1. MoF6* dissociation into MoF5* and F* on the Si-terminated (112) surface of tetragonal MoSi2 with 6.5 preadsorbed Cl atoms per nm², 1.24 nm² cell: harmonic transition-state theory on RPBE//rev-vdW-DF2 (remark: the surface itself rearranges; the layer rearranges into a higher form than its reference, and a lower one may exist; may include a further rebuilding of the surface; any barrier to entering the layer is left out; may be too fast, as any rise to the separated fragments isn't counted) log10 of the reactive uptake coefficient at 300 °C, excluding site blocking by the layer -5.8
2. Zr–O bond cleavage in Zr(OH)2F-OZr(OH)3 (a cluster model of ZrO2) by H3PO4 in aqueous solution, 3 further explicit waters, etchant at 1 mol/L, a path on which the metal first binds the new group: ωB97M-V/C-PCM//B3LYP-D4 (remark: this method missed its lab check; the change with temperature is unreliable; the metal has fewer neighbors than in many solids, so may react far more easily than its film; the metal may hold too few waters; ωB97M-V's barriers on metals are below measured ones; forms with a further bridge, which can be much lower, were left out) log10 of the Eyring rate constant per bond (s⁻¹) at 80 °C and 1 M etchant 3.1, log10 of the Eyring rate constant per bond (s⁻¹) at 160 °C and 1 M etchant 4.9